the strontium lanthanum carbide SrLaC4 [C2/m, #12] was studied in r2SCAN, where its elastic stiffness constant C44 equals 42.0 GPa, its elastic stiffness constant C55 equals 69.5 GPa, its elastic stiffness constant C66 equals 24.1 GPa, its elastic stiffness constant C15 equals -62.3 GPa, its elastic stiffness constant C25 equals 13.0 GPa and its elastic stiffness constant C35 equals -2.0 GPa. the zirconium cobalt phosphide ZrCo2P2 [I4/mmm, #139] was studied in r2SCAN, where its net magnetic moment μ equals 0.00 Bohr magnetons per atom. Within r2SCAN, La3RuPt2 [P4/mmm] is found to have an interband ε2 at 0.5 eV of 53, an interband ε2 at 0.75 eV of 37, an interband ε2 at 1 eV of 28, an interband ε2 at 1.25 eV of 24, an interband ε2 at 1.5 eV of 21 and an interband ε2 at 2 eV of 23. SrSbO3 [P21/c] was studied in r2SCAN, where its average electron effective mass equals 0.40 m_e. the barium strontium gallium oxide BaSrGa4O8 [Imm2, #44] was studied in r2SCAN shifted to the HSE06 gap, where its static refractive index n(0) equals 1.76, its ion-clamped dielectric constant equals 3.10, its RI at 589 nm equals 1.79, its long-wavelength refractive-index anisotropy equals 0.029, its birefringence at a wavelength of 589 nm equals 0.031 and its νd equals 43. Within r2SCAN, B2 TmMg is found to have a volume-normalized absorption cross section of a small nanosphere in water (400–700 nm) of 19 μm²/μm³ and a volume-normalized absorption cross section of a small nanosphere in water (700–1350 nm) of 6.4 μm²/μm³. Within r2SCAN, the Mg-Pd-Pt compound Mg5Pd4Pt [P4/mmm, #123] is found to have a real part of the dielectric function at 633 nm of -9.6 and an absorptive part ε2 of the complex permittivity for 633 nm light of 9.9. BaIr3Sn2 [P6/mmm] was studied in r2SCAN, where its interband ε2 at 0.5 eV equals 74, its interband ε2 at 0.75 eV equals 42, its interband ε2 at 1 eV equals 33, its interband ε2 at 1.25 eV equals 24, its interband ε2 at 1.5 eV equals 16 and its interband ε2 at 2 eV equals 17.